First-principles data

[DFT-PBEsol] ordered Zr0.5Ti0.5Si2 (P21/m): electronic DOS in a window of about ±0.4 eV centered on the Fermi energy = 0.278 states/eV per atom
[DFT-PBEsol] HfMoC (P31m), B substituting for C (site 1 of 2), 1 in 9: electronic DOS in a window of about ±0.4 eV centered on the Fermi energy = 0.542 states/eV per atom